Simulation summary

- Pna21 MgSiN2(120) on P-31m Li2ZrF6(10-11): r2SCAN+rVV10 ideal work of separation 1.26 J m⁻², shortest interatomic distance across the interface 1.70 Å, interfacial dipole shift -0.00489 eV
- Ge0.96875Sn0.03125/In0.0625Ga0.9375As on GaAs(110): HSE06 with spin–orbit coupling (remark: this method failed a lab check: barrier for electrons) conduction band offset (In0.0625Ga0.9375As relative to Ge0.96875Sn0.03125) 0.0150 eV
- P4/mmm MnIr(110) on Pnma Ir3Si4(100): r2SCAN+rVV10 ideal work of separation 4.41 J m⁻², shortest interatomic distance across the interface 2.32 Å, junction contact potential 0.0428 eV
- P63/mcm Nb5N6(0001) on I4/mmm In(101): r2SCAN+rVV10 ideal work of separation 1.76 J m⁻², shortest interatomic distance across the interface 2.91 Å, junction contact potential -0.461 eV
- Pt (100)/SrTiO3 (100): r2SCAN+rVV10 shortest interatomic distance across the interface 2.14 Å
- Ba2OTe (001)/TmN (100): r2SCAN+rVV10 ideal work of separation 0.466 J m⁻², shortest interatomic distance across the interface 3.29 Å, interfacial dipole shift -0.222 eV
- PtCoO2 (01-12)/ZnRh2O4 (110): r2SCAN+rVV10 shortest interatomic distance across the interface 1.93 Å, interfacial dipole shift 0.157 eV
- CsS (011)/SrTiO3 (110) heterostructure: r2SCAN+rVV10 with HSE06 band edges valence band offset (CsS relative to SrTiO3) 1.97 eV, conduction band offset (CsS relative to SrTiO3) 1.34 eV